Within ωB97M-V//ωB97X-D3(BJ), gaseous MoH(CO)4⁺ (cation of: tetracarbonylhydridomolybdenum) is found to have a ground-state spin multiplicity of 1. Within ωB97M-V//PBE0-D3(BJ), gaseous RuBr3 is found to have a ground-state spin multiplicity of 4. gaseous W(NtBu)⁺ (cation of: (tert-butylimido)tungsten) was studied in ωB97M-V//ωB97X-D3(BJ), where its ground-state spin multiplicity equals 4. Within ωB97M-V//ωB97X-D3(BJ), gaseous MnCl⁺ (cation of: manganese monochloride) is found to have a ground-state spin multiplicity of 6. gaseous RuBr2(CO)2⁺ (cation of: dibromodicarbonylruthenium) was studied in ωB97M-V//ωB97X-D3(BJ) (remark: a ground state's spin is unsure), where its ground-state spin multiplicity equals 2. Within ωB97M-V//PBE0-D3(BJ), gaseous Mo(C2H4)(CO)5 is found to have a ground-state spin multiplicity of 1. Within ωB97M-V//ωB97X-D3(BJ), gaseous Ta(NtBu)F (name: (tert-butylimido)fluorotantalum) (remark: spin-contaminated) is found to have a ground-state spin multiplicity of 1. Within ωB97M-V//ωB97X-D3(BJ), gaseous Ni(NH2)2 (name: diamidonickel) is found to have a ground-state spin multiplicity of 3. Within ωB97M-V//ωB97X-D3(BJ), gaseous V(NMe2)3⁻ (anion of: tris(dimethylamido)vanadium) is found to have a ground-state spin multiplicity of 4. gaseous ZrClI (name: chloroiodozirconium) was studied in ωB97M-V//ωB97X-D3(BJ), where its ground-state spin multiplicity equals 3. Within ωB97M-V//ωB97X-D3(BJ), gaseous CoF2(OH) (name: difluoro(hydroxo)cobalt) is found to have a ground-state spin multiplicity of 5. Within ωB97M-V//ωB97X-D3(BJ), gaseous IrI2⁻ (anion of: iridium diiodide) is found to have a ground-state spin multiplicity of 3. gaseous GaHBr⁻ (anion of: bromohydridogallium) was studied in ωB97M-V//ωB97X-D3(BJ), where its ground-state spin multiplicity equals 1. Within ωB97M-V//ωB97X-D3(BJ), gaseous ZrCl(NMe2)⁻ (anion of: chloro(dimethylamido)zirconium) is found to have a ground-state spin multiplicity of 2. gaseous TiO(OH)⁻ (anion of: hydroxooxotitanium) was studied in ωB97M-V//ωB97X-D3(BJ) (remark: a ground state's spin is unsure), where its ground-state spin multiplicity equals 3. Within ωB97M-V//ωB97X-D3(BJ), gaseous WF2(NH2)⁻ (anion of: amidodifluorotungsten) is found to have a ground-state spin multiplicity of 3. gaseous WCl was studied in ωB97M-V//PBE0-D3(BJ), where its ground-state spin multiplicity equals 6. Within ωB97M-V//PBE0-D3(BJ), gaseous CoBr3 is found to have a ground-state spin multiplicity of 5. gaseous CrBr2⁺ (cation of: chromium dibromide) was studied in ωB97M-V//ωB97X-D3(BJ), where its ground-state spin multiplicity equals 4. gaseous Si(NMe2) was studied in ωB97M-V//PBE0-D3(BJ), where its ground-state spin multiplicity equals 2. gaseous NiF2⁺ (cation of: nickel difluoride) was studied in ωB97M-V//ωB97X-D3(BJ), where its ground-state spin multiplicity equals 4. gaseous AsH(OMe)⁻ (anion of: hydrido(methoxo)arsenic) was studied in ωB97M-V//ωB97X-D3(BJ), where its ground-state spin multiplicity equals 1. gaseous IrO(acac)(CO) (acac: acetylacetonate) was studied in ωB97M-V//ωB97X-D3(BJ), where its ground-state spin multiplicity equals 3. gaseous RhClBr (name: bromochlororhodium) was studied in ωB97M-V//ωB97X-D3(BJ), where its ground-state spin multiplicity equals 4.